crystal & system & functional & remark & infrared intensity (per cell, field normal to the surface) [km/mol] \\
\hline
(101)-oriented alpha-cristobalite SiO2 with 4.9 Q3 Si-OH surface sites per nm² & band of the O-H stretch of weakly hydrogen-bonded OH bonded to Si and Sn (one mode per cell) at the reacting site after the step Sn-O-H* + HfCl4 → Sn-O-HfCl3* + HCl (earlier: SnCl4 binds at O-H and loses Cl as HCl, then H2O replaces the grafted group's Cl with OH, releasing HCl (three times)), cell area 1.6 nm² & rev-vdW-DF2 & not checked against measurements; the product may have lower forms & 1.5 \\